First-principles data

- N_O near the Al2O3/GaN(0001) interface, 1.8 Å inside the a-Al2O3 layer, measured from interface 2 with the N-face (000-1) of GaN, site bonded to 3 Al atoms: hybrid DFT (HSE06) (remark: one site in one model) net spin moment (charge state +3) 0.00 μB, length of the N atom's shortest bond, to O (charge state +3) 1.211 Å, intrinsic atomic orbital (IAO) charge of the N atom (charge state +3) -0.12 e
- N on O's site with added F near the interface of amorphous SiO2 on amorphous InGaZnO4, 1.3 Å into the amorphous InGaZnO4 from interface 1: hybrid DFT (HSE06) (remark: one site in one model; its depth differs with its charge) net spin moment (charge state +4) 0.00 μB
- oxygen vacancy with 2 incorporated hydrogen atoms near the interface of amorphous HfO2 on amorphous SiO2, depth in a-HfO2 = 2.0 Å, relative to interface 1: hybrid DFT (HSE06) (remark: one site in one model; the passivant doesn't stay bonded at the defect; the defect moves or rebonds away from this site) net spin moment (charge state +4) 0.00 μB
- one Se atom on free-standing monolayer h-BN with a six-atom hole (one ring), where it lands: r2SCAN+rVV10 net spin moment 0.00 μB
- interstitial H near the interface of SiO2 on Si(110), 3.0 Å into the amorphous SiO2 from interface 2, bonded to 1 O at charge +1, bonded to 1 Si at charge -1: hybrid DFT (HSE06) (remark: one site in one model) net spin moment (charge state +1) 0.00 μB, length of the H atom's shortest bond, to O (charge state +1) 0.997 Å, intrinsic atomic orbital (IAO) charge of the H atom (charge state +1) 0.43 e
- an O vacancy near the interface of SiO2 on the polar faces of 4H-SiC (model 3), 0.6 Å into the amorphous SiO2 from interface 2, the C face, (000-1), of 4H-SiC against SiO2, at a site bonded to 1 C + 1 Si: hybrid DFT (HSE06) (remark: one site in one model) net spin moment (charge state +2) 0.00 μB, shortest distance across the vacancy, C-Si (charge state +2) 3.94 Å
- interstitial H near the interface of SiO2 on Si0.75Ge0.25(001) strained to Si, distance to interface 2 = 1.0 Å, in a-SiO2, CN(O) = 1 at q = +1, CN(Si) = 1 at q = -1: hybrid DFT (HSE06) (remark: one site in one model) net spin moment (charge state +1) 0.00 μB, length of the H atom's shortest bond, to O (charge state +1) 0.997 Å, intrinsic atomic orbital (IAO) charge of the H atom (charge state +1) 0.41 e
- Ge atom on the Ga site of a Ga dangling bond backed by three N, near the interface of SiO2 on the polar faces of GaN, in the GaN, 0.6 Å away from interface 1 with SiO2, gallium face (0001): hybrid DFT (HSE06) (remark: one site in one model) net spin moment (charge state -2) 0.00 μB, length of the Ge atom's shortest bond, to N (charge state -2) 1.951 Å, intrinsic atomic orbital (IAO) charge of the Ge atom (charge state -2) 0.62 e
- Sn_Zn defect near the interface between amorphous Al2O3 and the amorphous InGaZn4O7 beneath it, 4-coordinated site (all O) in amorphous InGaZn4O7, 1.4 Å away from interface 2: hybrid DFT (HSE06) (remark: one site in one model) net spin moment (charge state +1) 1 μB, length of the Sn atom's shortest bond, to O (charge state +1) 2.024 Å, intrinsic atomic orbital (IAO) charge of the Sn atom (charge state +1) 1.42 e, largest Hirshfeld spin of one atom, on Sn (charge state +1) 0.34 μB
- Si on N's site with added H near the interface of Si3N4 on the polar faces of GaN, in the GaN, 3.9 Å away from interface 1 with Si3N4, gallium face (0001): hybrid DFT (HSE06) (remark: one site in one model; its depth differs with its charge) net spin moment (charge state 0) 0.00 μB
- a Si dangling bond (backed by two Si and one Ge) with Sb in place of the Si near the interface of SiO2 on Si0.5Ge0.5(001) strained to Si, 0.8 Å into the Si0.5Ge0.5 from interface 2: hybrid DFT (HSE06) (remark: one site in one model) net spin moment (charge state 0) 0.00 μB, length of the Sb atom's shortest bond, to Si (charge state 0) 2.608 Å, intrinsic atomic orbital (IAO) charge of the Sb atom (charge state 0) 0.11 e
- oxygen vacancy with incorporated hydrogen near the interface between amorphous HfO2 and the amorphous Al2O3 beneath it, depth in a-Al2O3 = 1.9 Å, relative to interface 1: hybrid DFT (HSE06) (remark: one site in one model) net spin moment (charge state +1) 0.00 μB, length of the H atom's shortest bond, to Al (charge state +1) 1.649 Å, intrinsic atomic orbital (IAO) charge of the H atom (charge state +1) -0.27 e
- oxygen vacancy with incorporated hydrogen near the interface between amorphous ZrO2 and the amorphous SiO2 beneath it, depth in a-ZrO2 = 1.2 Å, relative to interface 1: hybrid DFT (HSE06) (remark: one site in one model) net spin moment (charge state +1) 0.00 μB, length of the H atom's shortest bond, to Zr (charge state +1) 2.042 Å, intrinsic atomic orbital (IAO) charge of the H atom (charge state +1) -0.34 e
- indium vacancy with 3 incorporated hydrogen atoms near the interface of amorphous HfO2 on amorphous In2O3, depth in a-In2O3 = 3.0 Å, relative to interface 1: hybrid DFT (HSE06) (remark: one site in one model) net spin moment (charge state +3) 1 μB, largest Hirshfeld spin of one atom, on O (charge state +3) 0.51 μB
- Zn_Hf defect near the interface between amorphous HfO2 and the amorphous InGa3Zn2O8 beneath it, 5-coordinated site (all O) in amorphous HfO2, 1.0 Å away from interface 1: hybrid DFT (HSE06) (remark: one site in one model) net spin moment (charge state -1) 1 μB, length of the Zn atom's shortest bond, to O (charge state -1) 1.939 Å, intrinsic atomic orbital (IAO) charge of the Zn atom (charge state -1) 1.54 e, largest Hirshfeld spin of one atom, on O (charge state -1) 0.49 μB
- single H atom on free-standing 1L h-BN with a 21.8° 5–7 tilt grain boundary and B–B bonds, arriving from underneath, at its landing site on the relaxed, face-asymmetric defect: HSE06-D3(BJ) on r2SCAN+rVV10 geometries net spin moment 1 μB
- O vacancy with extra H near the In-terminated InP(001)/Al2O3 interface, 0.1 Å into the amorphous Al2O3 from interface 1, the upper cation-terminated (001) face of InP against Al2O3: hybrid DFT (HSE06) (remark: one site in one model) net spin moment (charge state +1) 0.00 μB, length of the H atom's shortest bond, to Al (charge state +1) 1.713 Å, intrinsic atomic orbital (IAO) charge of the H atom (charge state +1) -0.23 e
- As vacancy close to the interface between Al2O3 and the As-terminated In0.5Ga0.5As(001) surface, distance into In0.5Ga0.5As from interface 1 of 9.7 Å, interface 1 being the upper (001) face of In0.5Ga0.5As with As termination, against Al2O3, neighbours 2 Ga + 2 In: hybrid DFT (HSE06) (remark: one site in one model) net spin moment (charge state +1) 0.00 μB, shortest distance across the vacancy, In-In (charge state +1) 3.04 Å
- B on Si's site with added H near the interface of pseudomorphic Si0.75Ge0.25 on Si(001), 7.6 Å into the Si0.75Ge0.25 from interface 1: hybrid DFT (HSE06) (remark: one site in one model) net spin moment (charge state 0) 0.00 μB
- oxygen vacancy with incorporated hydrogen near the interface between amorphous Al2O3 and the amorphous SiO2 beneath it, depth in a-Al2O3 = 1.2 Å, relative to interface 2: hybrid DFT (HSE06) (remark: one site in one model; the passivant doesn't stay bonded at the defect) net spin moment (charge state +3) 0.00 μB, length of the H atom's shortest bond, to O (charge state +3) 0.978 Å, intrinsic atomic orbital (IAO) charge of the H atom (charge state +3) 0.40 e
- interstitial O near the interface of Hf0.5Zr0.5O2/SiO2 on Si(001), 0.3 Å into the amorphous Hf0.5Zr0.5O2 from interface 2, the first interface of SiO2 with Hf0.5Zr0.5O2, bonded to 1 Hf + 1 O + 1 Zr at charge 0, bonded to 1 Si + 1 Zr at charge -2: hybrid DFT (HSE06) (remark: one site in one model) net spin moment (charge state 0) 0.00 μB, length of the O atom's shortest bond, to O (charge state 0) 1.441 Å, intrinsic atomic orbital (IAO) charge of the O atom (charge state 0) -0.39 e
- O vacancy in the interfacial region between an amorphous Al2O3 film and the ZnO(11-20) substrate, ZnO side of interface 2, depth 5.6 Å, 4 Zn first neighbours: hybrid DFT (HSE06) (remark: one site in one model) net spin moment (charge state +2) 0.00 μB, shortest distance across the vacancy, Zn-Zn (charge state +2) 3.95 Å
- O-vacancy defect near the interface between GeO2 and Ge(110), 2-coordinated site (all Ge) in amorphous GeO2, 0.3 Å away from interface 1: hybrid DFT (HSE06) (remark: one site in one model) net spin moment (charge state 0) 0.00 μB, shortest distance across the vacancy, Ge-Ge (charge state 0) 2.50 Å
- interstitial H near the interface of amorphous HfO2 on monolayer MoS2, 0.4 Å into the monolayer MoS2 from interface 2, bonded to 1 O at charge +1, bonded to 1 S at charge -1: HSE06+D3(BJ) (remark: one site in one model) net spin moment (charge state -1) 0.00 μB, length of the H atom's shortest bond, to S (charge state -1) 1.400 Å, intrinsic atomic orbital (IAO) charge of the H atom (charge state -1) 0.00 e